First-principles data

- TiSe2, sheet, two layers, parallel, Se over Se: optB88-vdW WF 5.58 eV
- C, sheet: rev-vdW-DF2 (remark: doubtful) WF 4.40 eV